{"compound": "tetragonal NbNi2In (110)", "space_group": "P4/mmm", "system": "6.6 Å thick film", "method": "DFT-PBEsol", "computed Eg [eV]": 0.00}
{"compound": "cubic PbLi2Sn", "space_group": "Fm-3m", "method": "DFT-PBE", "computed Eg [eV]": 0.00}